Computed values

When TlCs6Te4 [No. 186] is calculated with r²SCAN+rVV10, the V_zz(Tl) is -2.20 ×10²¹ V/m² and the (V_xx − V_yy)/V_zz at the Tl site is 0.00.
When Ba5Ge2N6 [No. 15] is calculated with DFT-r2SCAN, the V_zz(Ge) is 7.97 ×10²¹ V/m², the (V_xx − V_yy)/V_zz at the Ge site is 0.67, the abs(C_Q) for Ge is 37.8 MHz and the highest zero-field quadrupole resonance frequency of the Ge nuclei is 6.06 MHz.
When BiTi2As [No. 194] is calculated with DFT-r2SCAN, the V_zz(Ti) is -0.83 ×10²¹ V/m², the (V_xx − V_yy)/V_zz at the Ti site is 0.00, the abs(C_Q) for Ti is 4.95 MHz, the highest zero-field quadrupole resonance frequency of the Ti nuclei is 1.06 MHz, the V_zz(Bi) is -20.0 ×10²¹ V/m² and the (V_xx − V_yy)/V_zz at the Bi site is 0.00.
We ran r²SCAN+rVV10 on C13H6F5NO2 [No. 2] and found that its V_zz(N) is -7.04 ×10²¹ V/m², its (V_xx − V_yy)/V_zz at the N site is 0.30, its abs(C_Q) for N is 3.48 MHz and its highest zero-field quadrupole resonance frequency of the N nuclei is 2.87 MHz.
We ran DFT-r2SCAN on WIrCsO6 [No. 74] and found that its V_zz(Cs) is -0.56 ×10²¹ V/m², its (V_xx − V_yy)/V_zz at the Cs site is 0.74, its abs(C_Q) for Cs is 0.046 MHz, its highest zero-field quadrupole resonance frequency of the Cs nuclei is 0.009 MHz, its V_zz(W) is 14.4 ×10²¹ V/m² and its (V_xx − V_yy)/V_zz at the W site is 0.98.
We ran DFT-r2SCAN on Pt4Rh2Sb [No. 12] and found that its V_zz(Rh) is -2.04 ×10²¹ V/m², its (V_xx − V_yy)/V_zz at the Rh site is 0.72, its V_zz(Sb) is 10.2 ×10²¹ V/m², its (V_xx − V_yy)/V_zz at the Sb site is 0.73, its abs(C_Q) for Sb is 134 MHz and its highest zero-field quadrupole resonance frequency of the Sb nuclei is 37.1 MHz.
When Au4Y3Gd [No. 6] is calculated with DFT-r2SCAN, the V_zz(Gd) is 9.58 ×10²¹ V/m², the (V_xx − V_yy)/V_zz at the Gd site is 0.41, the abs(C_Q) for Gd is 294 MHz and the highest zero-field quadrupole resonance frequency of the Gd nuclei is 151 MHz.
We ran DFT-r2SCAN on BeAcGeH [No. 156] and found that its V_zz(Ac) is 5.81 ×10²¹ V/m², its (V_xx − V_yy)/V_zz at the Ac site is 0.00, its V_zz(Be) is 0.025 ×10²¹ V/m², its (V_xx − V_yy)/V_zz at the Be site is 0.00, its abs(C_Q) for Be is 0.033 MHz and its highest zero-field quadrupole resonance frequency of the Be nuclei is 0.016 MHz.
When ReCeCaH6 [No. 216] is calculated with DFT-r2SCAN, the V_zz(Ca) is 0.00 ×10²¹ V/m², the V_zz(Ce) is 0.00 ×10²¹ V/m², the V_zz(Re) is 0.00 ×10²¹ V/m², the V_zz(H) is 0.86 ×10²¹ V/m², the (V_xx − V_yy)/V_zz at the H site is 0.14 and the abs(C_Q) for H is 0.060 MHz.
When stannite-type CZTSe is calculated with DFT-r2SCAN, the V_zz(Cu) is -1.11 ×10²¹ V/m², the (V_xx − V_yy)/V_zz at the Cu site is 0.00, the abs(C_Q) for Cu is 5.88 MHz, the highest zero-field quadrupole resonance frequency of the Cu nuclei is 2.94 MHz, the V_zz(Zn) is 0.06 ×10²¹ V/m² and the (V_xx − V_yy)/V_zz at the Zn site is 0.00.
We ran r²SCAN+rVV10 on In2Sr5P6 [No. 55] and found that its V_zz(In) is 13.7 ×10²¹ V/m², its (V_xx − V_yy)/V_zz at the In site is 0.06, its abs(C_Q) for In is 256 MHz and its highest zero-field quadrupole resonance frequency of the In nuclei is 42.7 MHz.
We ran DFT-r2SCAN on Cu2CoY8 [No. 12] and found that its V_zz(Co) is 2.08 ×10²¹ V/m², its (V_xx − V_yy)/V_zz at the Co site is 0.69, its abs(C_Q) for Co is 21.1 MHz, its highest zero-field quadrupole resonance frequency of the Co nuclei is 4.29 MHz, its V_zz(Cu) is -4.09 ×10²¹ V/m² and its (V_xx − V_yy)/V_zz at the Cu site is 0.54.
We ran r²SCAN+rVV10 on TlCsGeS3 [No. 2] and found that its V_zz(Cs) is 4.47 ×10²¹ V/m², its (V_xx − V_yy)/V_zz at the Cs site is 0.02, its abs(C_Q) for Cs is 0.370 MHz, its highest zero-field quadrupole resonance frequency of the Cs nuclei is 0.079 MHz, its V_zz(Tl) is -13.3 ×10²¹ V/m² and its (V_xx − V_yy)/V_zz at the Tl site is 0.30.
When RbCaCrCl6 [P-31c] is calculated with r²SCAN+U+rVV10, the V_zz(Cl) is 11.3 ×10²¹ V/m², the (V_xx − V_yy)/V_zz at the Cl site is 0.37, the abs(C_Q) for Cl is 22.4 MHz and the highest zero-field quadrupole resonance frequency of the Cl nuclei is 11.5 MHz.
When Fe4VZr [No. 216] is calculated with DFT-r2SCAN, the V_zz(Zr) is 0.00 ×10²¹ V/m², the V_zz(V) is 0.00 ×10²¹ V/m², the V_zz(Fe) is -6.37 ×10²¹ V/m² and the (V_xx − V_yy)/V_zz at the Fe site is 0.00.
When GaSbTe3 [No. 11] is calculated with r²SCAN+rVV10, the V_zz(Ga) is -5.41 ×10²¹ V/m², the (V_xx − V_yy)/V_zz at the Ga site is 0.02, the abs(C_Q) for Ga is 22.4 MHz, the highest zero-field quadrupole resonance frequency of the Ga nuclei is 11.2 MHz, the V_zz(Sb) is 2.30 ×10²¹ V/m² and the (V_xx − V_yy)/V_zz at the Sb site is 1.
We ran r²SCAN+rVV10 on Cs2Rb2OCl2 [I4/mmm] and found that its V_zz(Cs) is -16.9 ×10²¹ V/m², its (V_xx − V_yy)/V_zz at the Cs site is 0.00, its abs(C_Q) for Cs is 1.40 MHz, its highest zero-field quadrupole resonance frequency of the Cs nuclei is 0.300 MHz, its V_zz(Rb) is -19.3 ×10²¹ V/m² and its (V_xx − V_yy)/V_zz at the Rb site is 0.24.
We ran r²SCAN+rVV10 on ScTeCl [No. 59] and found that its V_zz(Cl) is -5.45 ×10²¹ V/m², its (V_xx − V_yy)/V_zz at the Cl site is 0.59, its abs(C_Q) for Cl is 10.8 MHz and its highest zero-field quadrupole resonance frequency of the Cl nuclei is 5.68 MHz.
We ran DFT-r2SCAN on OsAg3Na2O6 [No. 12] and found that its V_zz(Na) is 0.64 ×10²¹ V/m², its (V_xx − V_yy)/V_zz at the Na site is 0.00, its abs(C_Q) for Na is 1.62 MHz and its highest zero-field quadrupole resonance frequency of the Na nuclei is 0.809 MHz.
We ran DFT-r2SCAN on Cu8MgSc3 [No. 156] and found that its V_zz(Mg) is 0.29 ×10²¹ V/m², its (V_xx − V_yy)/V_zz at the Mg site is 0.00, its abs(C_Q) for Mg is 1.42 MHz and its highest zero-field quadrupole resonance frequency of the Mg nuclei is 0.425 MHz.
When Cs2NaMnF6 [C2/m] is calculated with r²SCAN+U, the V_zz(Na) is -0.76 ×10²¹ V/m², the (V_xx − V_yy)/V_zz at the Na site is 0.09, the abs(C_Q) for Na is 1.92 MHz and the highest zero-field quadrupole resonance frequency of the Na nuclei is 0.959 MHz.
When RbYVCl6 [P-31c] is calculated with r²SCAN+U+rVV10, the V_zz(V) is -0.15 ×10²¹ V/m², the (V_xx − V_yy)/V_zz at the V site is 0.00, the abs(C_Q) for V is 0.188 MHz, the highest zero-field quadrupole resonance frequency of the V nuclei is 0.040 MHz, the V_zz(Cl) is -5.12 ×10²¹ V/m² and the (V_xx − V_yy)/V_zz at the Cl site is 0.64.
We ran r²SCAN+rVV10 on C10H14N2O4S [No. 2] and found that its V_zz(S) is 17.2 ×10²¹ V/m², its (V_xx − V_yy)/V_zz at the S site is 0.62, its abs(C_Q) for S is 28.9 MHz and its highest zero-field quadrupole resonance frequency of the S nuclei is 15.3 MHz.
We ran DFT-r2SCAN on Co5LaSi3 [No. 63] and found that its V_zz(La) is 2.20 ×10²¹ V/m², its (V_xx − V_yy)/V_zz at the La site is 0.87, its abs(C_Q) for La is 11.0 MHz and its highest zero-field quadrupole resonance frequency of the La nuclei is 2.16 MHz.
When IrYSrO6 [No. 163] is calculated with DFT-r2SCAN, the V_zz(O) is 6.19 ×10²¹ V/m², the (V_xx − V_yy)/V_zz at the O site is 0.43, the abs(C_Q) for O is 3.83 MHz and the highest zero-field quadrupole resonance frequency of the O nuclei is 1.11 MHz.
When IrFeCaP2 [No. 119] is calculated with DFT-r2SCAN, the V_zz(P) is 4.78 ×10²¹ V/m² and the (V_xx − V_yy)/V_zz at the P site is 0.51.
When GaInSc4O [No. 63] is calculated with DFT-r2SCAN, the V_zz(In) is -2.58 ×10²¹ V/m², the (V_xx − V_yy)/V_zz at the In site is 0.13, the abs(C_Q) for In is 48.2 MHz, the highest zero-field quadrupole resonance frequency of the In nuclei is 8.02 MHz, the V_zz(Ga) is -2.17 ×10²¹ V/m² and the (V_xx − V_yy)/V_zz at the Ga site is 0.07.
We ran DFT-r2SCAN on Co3Y2Ge5 [No. 72] and found that its V_zz(Y) is -0.49 ×10²¹ V/m² and its (V_xx − V_yy)/V_zz at the Y site is 0.53.
We ran DFT-r2SCAN on BiNaRbF6 [No. 163] and found that its V_zz(Rb) is -1.25 ×10²¹ V/m², its (V_xx − V_yy)/V_zz at the Rb site is 0.00, its abs(C_Q) for Rb is 4.05 MHz, its highest zero-field quadrupole resonance frequency of the Rb nuclei is 2.02 MHz, its V_zz(Na) is 0.36 ×10²¹ V/m² and its (V_xx − V_yy)/V_zz at the Na site is 0.00.
We ran DFT-r2SCAN on Bi3ZnHf5 [No. 193] and found that its V_zz(Zn) is 1.46 ×10²¹ V/m², its (V_xx − V_yy)/V_zz at the Zn site is 0.00, its abs(C_Q) for Zn is 4.30 MHz, its highest zero-field quadrupole resonance frequency of the Zn nuclei is 1.29 MHz, its V_zz(Bi) is -9.75 ×10²¹ V/m² and its (V_xx − V_yy)/V_zz at the Bi site is 0.31.
We ran DFT-r2SCAN on AlMn6Si [No. 123] and found that its V_zz(Al) is -0.80 ×10²¹ V/m², its (V_xx − V_yy)/V_zz at the Al site is 0.00, its abs(C_Q) for Al is 2.83 MHz, its highest zero-field quadrupole resonance frequency of the Al nuclei is 0.849 MHz, its V_zz(Si) is -0.96 ×10²¹ V/m² and its (V_xx − V_yy)/V_zz at the Si site is 0.00.
When Rh6MnMg5 [No. 65] is calculated with DFT-r2SCAN, the V_zz(Mn) is -0.39 ×10²¹ V/m², the (V_xx − V_yy)/V_zz at the Mn site is 0.06, the abs(C_Q) for Mn is 3.08 MHz and the highest zero-field quadrupole resonance frequency of the Mn nuclei is 0.923 MHz.